HSE06 hybrid DFT gives a sheet of PtSe2 an electron affinity of 4.06 eV.
DFT (PBEsol) predicts that Ta10W in C2/m has a density of states within about 0.4 eV of the Fermi level of 1.215 states/eV per atom, a shear modulus (Hill average) of 71.64 GPa, a Young's modulus (Hill average) of 193.5 GPa, a Poisson's ratio (Hill average) of 0.351, a longitudinal speed of sound in a polycrystal of 4.250 km/s and a transverse speed of sound in a polycrystal of 2.038 km/s.
WC gives the (112̄0) facet of LaPbSbO₆ in P312 (5.5 Å thick film) a calculated smallest direct gap of 1.677 eV.
DFT (PBEsol) predicts that Y3Ag4InS8 in C2/m has a calculated widest gap near the Fermi level of 0.929 eV and a calculated gap between filled and empty levels of 0.929 eV.
r2SCAN meta-GGA predicts that a neutral Pt vacancy in PtAu in P63/mmc (48-atom cell) has a density of states within about 0.4 eV of the Fermi level of 0.646 states/eV per atom.
GW (G₀W₀@r2SCAN) gives a neutral O vacancy (next to 3 Sc and 3 Zn) in Sc2Zn2O5 in P-3m1 (36-atom cell) a calculated widest gap near the Fermi level of 3.143 eV and a calculated gap between filled and empty levels of 3.143 eV.
r2SCAN meta-GGA predicts that the neutral Ne interstitial in Ca₂ScPt₇P₃ in I4̄m2 (supercell of 26 atoms) has a density of states within about 0.4 eV of the Fermi level of 0.307 states/eV per atom.
mBJ predicts that Sr₃Ca₃HfO₈ in C2/m (remark: doubtful) has a hole mass (harmonic mean over directions) of 1.332 m_e.
Measurements on bulk Pt3In (Cu3Au type, Pm-3m) find a band gap of 0 eV (a metal, no gap). HSE06 hybrid DFT gives the (111) facet of L12 Pt₃In in Pm3̄m (4.6 Å thick film) a calculated band gap of 0.00 eV.
r2SCAN meta-GGA predicts that As replacing Te (site 2 of 4) in Pb₃Sn₂SeTe₄ in Cm (1/12 substitution) has a lattice constant a of 7.721 Å, a lattice constant b of 4.498 Å, a lattice constant c of 18.66 Å, a mean distance from the doped site to its 6 nearest neighbours of 3.002 Å and a change in volume per atom of -2.112 %.
DFT (PBEsol) gives Sr4Pd2LiCuAs4 in Imm2 a density of states within about 0.4 eV of the Fermi level of 0.398 states/eV per atom and an energy of mixing from Sr2PdCuAs2 and Sr2PdLiAs2 in the P-6m2 structure of 2.407 meV/atom.
rev-vdW-DF2 gives a neutral Mo-site vacancy (site 2 of 2) in Ta₂Mo₂S₇Te in P3m1 (36-site supercell, all Δμ = 0 relative to the elemental phases) a formation energy of 6.06 eV.
r2SCAN meta-GGA predicts that Hf₂Ir₂Co₂ZnIn in P4̄m2 has a calculated band gap of 0.00 eV.
r2SCAN+D3(BJ)-ATM predicts that Zr replacing In in CuInTe₂ in I4̄2d (1/10 substitution) has a substitution energy of -0.01 eV.
PET-OMAD-S (machine-learned potential) gives Ca4GeTe5 in I4 a volume of 30.4 Å³ per atom.
MACE-MPA-0 (machine-learned potential) gives the (10-10) surface of SrPtAl2 in R-3m (9.9 Å film) a surface energy of 1.06 J/m².